Compound	Space group	Theory	Total magnetic moment per atom [μB/atom]
Al6RaGe2	I4/mmm, No. 139	DFT (r2SCAN)	0.00
ZnSeO3 (zinc selenite)	P21/c, No. 14	DFT (PBEsol)	0.00
ZrCl	R-3m	optB86b-vdW	0.00
W2CaO6	R32, No. 155	DFT (r2SCAN)	0.00
LiNpO4	R-3m	DFT (r2SCAN)	0.00
D022 tantalum trialuminide	I4/mmm, No. 139	DFT (r2SCAN)	0.00
LaB2C4	Cmmm, No. 65	DFT (PBE)	0.00
YI3 (yttrium iodide)	Cmcm, No. 63	r²SCAN+rVV10	0.00